compound; space group; measured; theory; result
Li4I3Br; Pmn21; -; r²SCAN+rVV10; computed VBM–CBM gap 5.05 eV
Cs2Cd2SeS2; C2/m; -; r²SCAN+rVV10; "E above hull 59 meV/atom; cohesive energy of the solid 2.93 eV per atom; ρ_calc 4.67 g/cc"
MgZrNi; Cmcm; -; DFT (r2SCAN); "C11 143 GPa; C12 24.3 GPa; C13 75.7 GPa; C22 116 GPa; C23 64.0 GPa; C33 128 GPa"
AgAuCa4N2; Amm2, orthorhombic; -; DFT (r2SCAN); "imaginary dielectric function ε2 (interband only) at 0.5 eV 27; imaginary dielectric function ε2 (interband only) at 0.75 eV 3.7; imaginary dielectric function ε2 (interband only) at 1 eV 1.6; imaginary dielectric function ε2 (interband only) at 1.25 eV 6.3; imaginary dielectric function ε2 (interband only) at 1.5 eV 16; imaginary dielectric function ε2 (interband only) at 2 eV 15"
CrRbSnTe3; P2_1/m, monoclinic; -; r²SCAN+rVV10; "TC 83 K; mean-field critical temperature 381 K; Curie–Weiss θ 381 K; magnon bandwidth 101 meV"
metascolecite (CaAl2Si3O10·2H2O); -; CaSi3Al2O10(H2O)2 (metascolecite): refractive index = 1.523 (at 589 nm, mean index, partly dehydrated scolecite); r²SCAN shifted to the HSE06 gap; "n (E ∥ b, λ = 589 nm) 1.49; principal refractive index at 589 nm (12° from a) 1.49; refractive index n for 589 nm light polarised at 32° to the c axis 1.51"
MnS7Sb4; C2/m, monoclinic; -; r²SCAN+rVV10; C46 -1.9 GPa
Ag3Te2; P-42_1m, tetragonal; -; r²SCAN+rVV10; Fermi-level DOS including spin-orbit effects 0.65 per eV per atom